Within DFT-HSE06, a film, in (111) orientation, of VK2Br6 (approximately 12 Å thick, indexed in the ordered unit cell, with Rb on the outermost K sites) (remark: doubtful) is found to have an electron affinity of 5.0 eV.
Within MS-B86bl, a 2D sheet of trigonal ordered In0.5Ga0.5Te [P-3m1] (3 layers thick) (remark: doubtful) is found to have an electron affinity of 4.0 eV.
the tetragonal ordered In0.2Al0.8N (100) surface [I-4] (d_slab = 7.1 Å) was studied in DFT (LDA), where its electron affinity equals 5.5 eV.
Within HISS, the rhombohedral ReCsF6 (11-20) surface [R-3] (d_slab = 4.0 Å) is found to have an electron affinity of 4.9 eV.
Within vdW-DF2, the monoclinic Zn4CdSe2Te3 (010) surface [Cm] (d_slab = 8.5 Å) is found to have an electron affinity of 4.3 eV.
Within DFT-PBEsol, a (100) film of K2NaScF6 (about 12 Å thick, with Cl for the outermost F) is found to have an electron affinity of 3.1 eV.
Within DFT-HSE06, the trigonal Cu2ThP2 (11-20) surface [P-3m1] (d_slab = 7.9 Å) is found to have an electron affinity of 3.1 eV.
the tetragonal SnSrRb2Te4 (001) surface [I-42m] (d_slab = 11.9 Å) was studied in PBEsol+D3(BJ), where its electron affinity equals 3.9 eV.
A film, in (100) orientation, of TiSrN2 (thickness ≈ 10 Å, Hf substituted for the outermost Ti) was studied in DFT-PBEsol, where its electron affinity equals 2.0 eV.
the monoclinic Al4GaP2Sb3 (010) surface [Cm] (d_slab = 4.2 Å) was studied in HSE03, where its electron affinity equals 3.6 eV.
Within vdW-DF2, the (001) surface of KZrF5 [Immm] (4.6 Å film) is found to have an electron affinity of 3.6 eV.
The (110) surface of Cd3HgSe4 [Pmn21] (11.3 Å film) was studied in DFT (LDA), where its electron affinity equals 4.9 eV.
Within DFT-r2SCAN, the tetragonal Cs2AsF5 (100) surface [I4mm] (d_slab = 13.2 Å) is found to have an electron affinity of 1.2 eV.
the orthorhombic SnAu2BaS4 (010) surface [I222] (d_slab = 11.5 Å) was studied in HISS, where its electron affinity equals 4.1 eV.
the orthorhombic NbCuK2Se4 (100) surface [Fddd] (d_slab = 5.7 Å) was studied in r2SCAN+D3(BJ)-ATM, where its electron affinity equals 3.5 eV.
A 2D sheet of Co2TeO3Cl2 was studied in HISS, where its electron affinity equals 4.8 eV.
Within rSCAN, a 2D sheet of ordered WSe1.5Te0.5 (remark: doubtful) is found to have an electron affinity of 5.2 eV.
The (100) surface of Ca2GeP2 [Cmc21] (7.6 Å film) was studied in WC, where its electron affinity equals 2.2 eV.
Within DFT-HSE06, the (11-20) surface of RaSnF6 [R-3] (7.6 Å film) is found to have an electron affinity of 3.3 eV.
the monoclinic SnRbCl3 (100) surface [P2_1/m] (d_slab = 5.5 Å) was studied in DFT-HSE06, where its electron affinity equals 2.5 eV.
The (010) surface of Cs2GeSeTe [P21/m] (6.6 Å film) was studied in DFT-HSE06, where its electron affinity equals 1.7 eV.
the tetragonal ZrMgN2 (101) surface [I4_1/amd] (d_slab = 16.0 Å) was studied in HISS, where its electron affinity equals 2.6 eV.
A 2D sheet of Pt3Se4Te2 was studied in DFT-PBEsol (remark: doubtful), where its electron affinity equals 4.0 eV.
Within DFT-r2SCAN, the (100) surface of Cd2HgTe3 [Pmn21] (9.2 Å film) is found to have an electron affinity of 3.9 eV.
Within HISS, the (100) surface of TlNbOF4 [C2] (9.3 Å film) is found to have an electron affinity of 3.6 eV.
the orthorhombic ordered Mg0.5Zn0.5O (100) surface [Pmma] (d_slab = 14.8 Å) was studied in DFT-PBEsol, where its electron affinity equals 2.8 eV.
Within SOGGA, a neutral Te-on-S antisite in a sheet of GaInSTe (36 atoms/cell) (remark: doubtful) is found to have an electron affinity of 4.3 eV.
Within DFT-r2SCAN, the (11-20) surface of ZnGeN2 [R3m] (9.6 Å film) is found to have an electron affinity of 4.9 eV.
the tetragonal SnMg2SiAs4 (100) surface [I-4] (d_slab = 12.0 Å) was studied in DFT-PBEsol, where its electron affinity equals 4.0 eV.
the tetragonal Sr2Sb2Te (101) surface [I4/mmm] (d_slab = 8.3 Å) was studied in DFT-HSE06, where its electron affinity equals 2.4 eV.
Within HSEsol, the tetragonal ScSr2O3Cl (100) surface [P4/nmm] (d_slab = 10.2 Å) is found to have an electron affinity of 1.4 eV.
Within HISS, the orthorhombic GaIn3ScN5 (100) surface [Imm2] (d_slab = 3.4 Å) (remark: doubtful: the cells may differ in a second way, such as a distortion that only some of them made, so their differences needn't come from the stated change) is found to have an electron affinity of 3.2 eV.